[transition-state theory on r2SCAN+rVV10] bare W(110), Hf(NO3)4 adsorbed on a full inhibitor layer of butanethiol (bound by BuSH → C4H9S* + ½ H2; 6.1 per nm²), less one molecule per cell,, 1.48 nm² cell, gas at 10 Pa (remark: not checked against measurements; the adsorbed precursor is ionized, so this holds only at about one per cell; the reference layer relaxed to a lower form; with estimated vibrations): log₁₀ of the equilibrium fractional surface coverage of the undissociated molecule at 250 °C, reactions excluded = -4.0
[transition-state theory on optB88-vdW//r2SCAN+rVV10] bare amorphous HfO2, bis(ethylbenzene)molybdenum adsorbed, 1.19 nm² cell, gas at 10 Pa (remark: not checked against measurements; crowded by its periodic images; one patch of a glass that a learned potential made): log₁₀ of the equilibrium fractional surface coverage of the undissociated molecule at 250 °C, reactions excluded = -0.4
[transition-state theory on optB88-vdW//r2SCAN+rVV10] clean Cu(100), bis(ethylcyclopentadienyl)ruthenium adsorbed on a full inhibitor layer of butanethiol (bound by BuSH → C4H9S* + ½ H2; 5.9 per nm²), supercell area 1.01 nm², p_gas = 10 Pa (remark: not checked against measurements; crowded by its periodic images; with estimated vibrations): log₁₀ of the equilibrium fractional surface coverage of the undissociated molecule at 250 °C, reactions excluded = -6.1
[transition-state theory on ωB97M-V//r2SCAN+rVV10] a-SiO₂ (4.1 OH/nm²), MoO2Cl2 adsorbed on a full inhibitor layer of phenol (bound by phenol + OH* → C6H5O* + H2O; 4.1 per nm²), less one molecule per cell,, supercell area 1.45 nm², p_gas = 10 Pa (remark: not checked against measurements; one patch of a glass that a learned potential made; the slab has a lower form; with estimated vibrations): log₁₀ of the equilibrium fractional surface coverage of the undissociated molecule at 400 °C, reactions excluded = -8.9
[transition-state theory on r2SCAN+rVV10] bare TiN(100), bis(acetylacetonato)dicarbonylruthenium adsorbed on a full inhibitor layer of butanethiol (bound by BuSH → C4H9S* + ½ H2; 5.6 per nm²), 1.78 nm² cell, gas at 10 Pa (remark: not checked against measurements; the reference layer relaxed to a lower form; with estimated vibrations): log₁₀ of the equilibrium fractional surface coverage of the undissociated molecule at 250 °C, reactions excluded = -11.2